| compound | symmetry | theory | result |
|---|---|---|---|
| Cu8SiS6 | Pmn21 | the study of doping limits (r2SCAN, against HSE06's band edges) | n-type doping limit below the CBM 1.17 eV; p-type doping limit relative to the valence band maximum 0.09 eV; minimum of the electron and hole doping limits 0.09 eV |
| CuInTeS | I2_12_12_1, #24 | the study of doping limits (r2SCAN+rVV10, against HSE06's band edges) | n-type doping limit below the CBM 0.02 eV; p-type doping limit relative to the valence band maximum -0.29 eV |
| Na2PtS2 | Cmc21 | the study of doping limits (r2SCAN, against HSE06's band edges) | n-type doping limit below the CBM 0.31 eV |
| Mg30CdZnO32 | P4/mmm, #123 | the study of doping limits (r2SCAN, against HSE06's band edges) | n-type doping limit below the CBM 2.29 eV; p-type doping limit relative to the valence band maximum 0.09 eV |
| NaSn2 | C2/m, #12 | the study of doping limits (r2SCAN, against HSE06's band edges) | n-type doping limit below the CBM -0.33 eV; p-type doping limit relative to the valence band maximum -0.23 eV |
| sodium silicide (NaSi) | C2/c, #15 | the study of doping limits (r2SCAN, against HSE06's band edges) | n-type doping limit below the CBM -0.20 eV |
| CuCd2GaTe4 | I-42m, #121 | the study of doping limits (r2SCAN+rVV10, against HSE06's band edges) | n-type doping limit below the CBM 0.51 eV; p-type doping limit relative to the valence band maximum 0.19 eV |
| GaAsTe | Pnma | the study of doping limits (r2SCAN+rVV10, against HSE06's band edges) | n-type doping limit below the CBM 0.00 eV; p-type doping limit relative to the valence band maximum 0.14 eV; minimum of the electron and hole doping limits 0.00 eV |